Computed values

We ran PBEsol on HSE06 geometries on a Si atom occupying an Y lattice site paired with a vacancy on the O sublattice in cubic Y2O3 in Ia-3, cubic (charge +2, spin 1/2, on the Y site with 6 O at a mean 2.28 Å, about C1 symmetry, nucleus: O with 4 Y at 2.19 to 2.34 Å, 2.19 Å from the atom with the most spin) and found that its a_iso(¹⁷O) is -18.8 MHz, its ¹⁷O dipolar hyperfine coupling T (A∥ = a_iso + 2T) is -4.29 MHz and its net unpaired spin inside the atomic Voronoi polyhedron is 0.070 electrons. We ran DFT (r2SCAN) on a Ga atom (bonded to 4 O at 1.81 to 1.89 Å) in amorphous 1:4:1 indium-gallium-zinc oxide (defect-free, quenched sample 6) (remark: such values missed their lab check; a learned potential made the glass) and found that its ⁷¹Ga quadrupole coupling constant (C_Q) is -11.3 MHz and its electric field gradient asymmetry parameter is 0.70.